Computed values

Task: estimate the DFT (PBEsol) result for CoRhCl6 (R-3) (at 12 GPa).
Answer: cell volume per atom 15.8 Å³ per atom

Task: estimate the PET-OMat-S (machine-learned potential) result for tetragonal intermetallic PdAu6Sn (I4/mmm).
Answer: cell volume per atom 18.2 Å³ per atom

Task: estimate the DFT (PBEsol) result for orthorhombic Cu2P4SiSn (Fmm2).
Answer: cell volume per atom 19.0 Å³ per atom

Task: estimate the DFT (r2SCAN) result for monoclinic scandium silicide Sc5Si4 (C2/m).
Answer: cell volume per atom 18.8 Å³ per atom

Q: What does hybrid DFT (HSE06) give for rhombohedral lead zinc sulfide Pb2Zn3S5 (R3m) (under 4.5 GPa)?
A: The cell volume per atom is 23.2 Å³ per atom.

Task: estimate the DFT (PBEsol) result for orthorhombic AsB2In8PSb8 (C222).
Answer: cell volume per atom 29.3 Å³ per atom

Task: estimate the PET-OMat-S (machine-learned potential) result for Ti2Ir5Mn (Amm2).
Answer: cell volume per atom 14.5 Å³ per atom

Task: estimate the DFT (PBEsol) result for cubic cobalt iron silicide Co2FeSi (Pm-3m).
Answer: cell volume per atom 10.6 Å³ per atom